HSE06 run on ferroelectric orthorhombic HfO2, vacancy–strontium complex (VO–SrHf), charge +1, spin 1/2, on the O site with 3 Hf at a mean 2.10 Å, about C1 symmetry, nucleus: Hf with 7 O at 2.05 to 2.26 Å, 2.08 Å from the atom with the most spin (remark: this charge is never the stable one; the electron may be partly the host's own; the isotropic part lacks core polarization) finished: Hf-177 isotropic HFCC = -22.2 MHz, ¹⁷⁷Hf anisotropic hyperfine parameter b (A∥ = a + 2b) = -0.66 MHz